Simulation summary

r2SCAN run on HfSi2 (space group Cmcm, #63), (110) surface plane, C49 structure, axes c < a < b, 17.7 Å slab, relaxed in the 1×1 cell, cut between atomic planes 0.70 Å apart, with Si outermost on both sides, on one of the slab's two faces, for the Hf atom 1.97 Å below the outermost atom (remark: r2SCAN probably overstates the clean faces' magnetism; may depend on the slab's thickness; the slab may have begun to change phase, so it may depend on the thickness) finished: vertical shift from the bulk lattice site (positive towards the vacuum) = -0.05 angstrom, lateral atomic relaxation from the bulk-truncated position = 0.01 angstrom, Bader charge = 1.45 e, nearest Hf–Si separation = 2.646 angstrom, local magnetic moment = 0.00 μ_B